First-principles data

Mg2Cd2Se3S (Imm2) by GGA-PBEsol → transverse wave speed cT in a polycrystalline solid 2.663 km/s, elastic Debye temperature θD 321.3 K
tetragonal FeRh3Al2 (P4/mmm), +3% uniaxial strain along [100], other dimensions held by HSE → computed band-gap energy 0.0 eV
rhombohedral HfZrCO (R3m) by SevenNet-0 (machine-learned potential) → second-order elastic constant C44 3.34 GPa, isotropic Poisson ratio (VRH) 0.411, longitudinal sound velocity vl (polycrystalline) 4.958 km/s, transverse wave speed cT in a polycrystalline solid 1.929 km/s, elastic Debye temperature θD 279.5 K
palmierite-type strontium orthovanadate, -3.6% biaxial strain in the (0001) plane, other dimensions held by GGA-PBEsol → total energy per atom referenced to zero strain 21.82 meV per atom, average in-plane stress (tensile positive) -7.692 GPa
InBiO2 (P63/mmc), -2.4% biaxial strain in the (11-20) plane by r²SCAN → electronic DOS in a window of about ±0.2 eV centered on the Fermi energy 0.133 states/eV per atom, average in-plane stress (tensile positive) -5.272 GPa
Hg5Se4Te (R-3m) by PET-MAD-S 1.6 (machine-learned potential) (remark: without LO-TO splitting) → highest phonon wavenumber at q = 0 (without LO–TO splitting) 137 cm^-1
BaPb2SrO4 (P4/mmm) by SevenNet-l3i5 (machine-learned potential) (remark: doubtful: the cell and its end members may not have kept one structure) → energy relative to the composition-weighted average of Ba3SrO4 and Pb3SrO4 in their Pm-3m forms 10.93 meV per atom
BeZn4STe4 (I-4) by r2SCAN+D3(BJ) (remark: without LO-TO splitting) → highest phonon wavenumber at q = 0 (without LO–TO splitting) 452 cm^-1
tetragonal MgAgZn2 (I-4m2) by HSE → electronic DOS in a window of about ±0.2 eV centered on the Fermi energy 0.192 states/eV per atom, average electron speed at the Fermi level 12.38 10⁵ m/s
tetragonal Cs2SiCl5I (I4mm) by GGA-PBEsol → second-order elastic constant C13 7.23 GPa, second-order elastic constant C33 13.11 GPa, second-order elastic constant C44 6.92 GPa, isotropic Poisson ratio (VRH) 0.258, longitudinal sound velocity vl (polycrystalline) 2.310 km/s, transverse wave speed cT in a polycrystalline solid 1.319 km/s
orthorhombic NbAl5 (Amm2) by GGA-PBEsol → mean atomic volume 16 A^3/atom
rhombohedral CaTlSeCl (R3m) by LDA → computed minimum direct band gap 2.398 eV